Calculated properties

Calculations on WSi2 (C11b), (114)[1-10] symmetric tilt GB, Sb on Si site (one solute atom per 0.82 nm²) with PBEsol (remark: not checked against measurements) yield a solute binding energy at the most stable site relative to a substitutional site in bulk WSi2, negative if bound of -0.95 eV.